Within rSCAN, Hf₂ZrTi₃N₆ in P2/m (remark: doubtful: it includes the strain energy of another functional's geometry) is found to have a formation energy of -1.96 eV per atom.
Within DFT (PBE), CdHg₅Se₃S₃ in Pm is found to have a formation energy of -0.25 eV per atom.
PbCdSnTe₃ in Cm was studied in r2SCAN meta-GGA (remark: doubtful: it includes the strain energy of another functional's geometry), where its formation energy equals -0.37 eV per atom.
Sn2Si4C5Ge in Cm was studied in LAK (remark: doubtful: it includes the strain energy of another functional's geometry), where its formation energy equals 0.36 eV per atom.
Within DFT-LDA, a sheet of As2Se3 in C2/m (1 layer) (remark: doubtful: it includes the strain energy of another functional's geometry) is found to have a formation energy of -0.04 eV per atom.
Within DFT (PBE), CaZnCu₄O₆ in Pmm2 is found to have a formation energy of -1.05 eV per atom.
HfSiC₂ in P3m1 was studied in PET-OMat-S (machine-learned potential), where its formation energy equals -0.12 eV per atom.
Zn4Te3Se in P-43m was studied in SevenNet-0 (machine-learned potential), where its formation energy equals -0.54 eV per atom.
Within r2SCAN meta-GGA, Ga₃P₂As in P3m1 (remark: doubtful: it includes the strain energy of another functional's geometry) is found to have a formation energy of -0.48 eV per atom.
Within AM05, Ga₈P₆AsSb in Cm is found to have a formation energy of -0.33 eV per atom.
Within PBE+D3, Hg₃O₂Cl₂ in P2₁/c (remark: doubtful: it includes the strain energy of another functional's geometry) is found to have a formation energy of -0.53 eV per atom.
Within MACE-MPA-0 (machine-learned potential), Si3GeSn2 in Imm2 is found to have a formation energy of 0.13 eV per atom.
Within MACE-MPA-0 (machine-learned potential), CsMn₂P₂ in I4/mmm is found to have a formation energy of -0.54 eV per atom.
Mo₂WSn₆ in C222 was studied in DFT-LDA, where its formation energy equals 0.20 eV per atom.
Within r2SCAN meta-GGA, Nb₄AsP₃ in Cm is found to have a formation energy of -1.02 eV per atom.
Within WC, SnPb₂Se₂Te in Immm (remark: doubtful: it includes the strain energy of another functional's geometry) is found to have a formation energy of -0.49 eV per atom.
Within rVV10, WMoS₂Te₂ in Cm is found to have a formation energy of -0.49 eV per atom.
Cs₂Ge₂Cl₃Br₃ in Cm was studied in revTPSS (remark: doubtful: it includes the strain energy of another functional's geometry), where its formation energy equals -1.27 eV per atom.
Within PET-OMat-S (machine-learned potential), GaAl3AsSb3 in R3m is found to have a formation energy of -0.20 eV per atom.
Within PBE+D3(BJ), Cs₂LiAgCl₄ in P4mm is found to have a formation energy of -1.71 eV per atom.
Within DFT (PBE), K2TlLi3I3Br3 in Cm (remark: doubtful: it includes the strain energy of another functional's geometry) is found to have a formation energy of -1.38 eV per atom.
Within rev-vdW-DF2, a two-dimensional (2D) nanosheet of GeSb₂Se₂Te₂ in R3m (1 layer) is found to have a formation energy of -0.11 eV per atom.
MgMnS2 in Cm was studied in DFT (PBE) (remark: not the ground state), where its formation energy equals -0.84 eV per atom.
Mg₂CdZnO₄ in Pmm2 was studied in PBEsol+D3(BJ) (remark: doubtful: it includes the strain energy of another functional's geometry), where its formation energy equals -2.00 eV per atom.